First-principles data

formula & space group & system & theory & computed electronic band gap [eV] \\
\hline
Ta3W5 & Im-3m & - & HSE06 & 0.00 \\
PH4Br & No. 129 & - & HSE06+D3 & 5.30 \\
V5Mo3 & No. 123 & - & r2SCAN+rVV10 & 0.00 \\
Ti4AlGeN2(11-20) surface & No. 187 & thickness t = 6.0 Å & HSE06 & 0.00 \\